First-principles data

We ran r2SCAN on HSE06 geometries on the (Sc_Zr–H_i) defect complex in m-zirconia (charge -1, spin 1/2, about C1 symmetry, nucleus: Zr with 7 O at 2.09 to 2.26 Å, 3.35 Å from the atom with the most spin) (remark: not checked against measurements; this charge is never the stable one) and found that its ⁹¹Zr nuclear quadrupole coupling constant (NQCC) is -18.6 MHz.